We ran LDA (VWN)+U on MnBi<sub>2</sub>S<sub>4</sub> [R-3m] and found that its largest spin moment on one atom is 4.544 μB.

When SrFe<sub>2</sub>P<sub>4</sub>O<sub>14</sub> [P-1] (AFM, alternating (001) planes) is calculated with GGA-PBE, the largest spin moment on one atom is 3.811 μB and the energy relative to the ferromagnetic start is -35.40 meV per Fe atom.

We ran GGA-PBEsol on MgMnOSe [Pm] and found that its largest spin moment on one atom is 4.068 μB.

We ran r²SCAN on BaV<sub>3</sub>Mn<sub>4</sub>O<sub>12</sub> [P1] and found that its largest spin moment on one atom is 4.420 μB.